DFT results

According to PBEsol, Cr substituting for Si in Zn2SiO4 [I-42d] (1 in 4) has a total magnetization of the cell of 2 μB and a max. atomic spin moment ms of 1.544 μB.